Calculated properties

- Ru-Co-Ni-Al compound Ru4Co2NiAl7 [C2/m]: PET-OMat-S (machine-learned potential) (remark: without LO-TO splitting) highest-frequency Γ mode without LO–TO splitting 366 cm⁻¹
- Co-Ag-Fe compound Co4AgFe [Pmm2]: LDA (remark: without LO-TO splitting) highest-frequency Γ mode without LO–TO splitting 285 cm⁻¹
- SrMg5P4 [P-3m1]: MACE-MPA-0 (machine-learned potential) (remark: without LO-TO splitting) highest-frequency Γ mode without LO–TO splitting 321 cm⁻¹
- Mo2Ba2PO5 [P4/mmm]: HSE06 (remark: without LO-TO splitting) highest-frequency Γ mode without LO–TO splitting 491 cm⁻¹